Simulation summary

Calculations on InGaZnO4 (R3m) containing 1.4×10²¹ cm⁻³ of Lu_Zn defects (11.1% of Zn sites) (Ga and Zn ordered into distinct layers, neutral dopants in a periodic supercell, r2SCAN lattice constants of the pristine crystal) with DFT (r2SCAN) (remark: not checked against measurements) yield an average relative change in lattice parameter for an unconstrained cell of 0.526 %, a c-axis lattice strain upon cell relaxation of 0.777 %, a lattice strain perpendicular to the c axis upon cell relaxation of 0.400 %, a doping-induced linear strain coefficient β (ε = βN) of 3.86 Å^3 and a theoretical shift in band-gap energy when only the dopants' lattice strain is included of -0.067 eV.